crystal	space group	system	functional	calculated band gap E_g [eV]	experimental value
Cd₂Cs₂SSe₂	No. 12	-	HSE06	2.33	-
MoRh₂Si	No. 123	-	PBEsol	0.00	-
LiNaRaSe₄Sn	No. 82	+3.6% strain applied along the [001] axis	DD-PBE0	3.26	-
AlCV₂	No. 166	-	HSE06	0.00	AlCV2 (MAX phase): band gap 0 eV (metallic, no gap)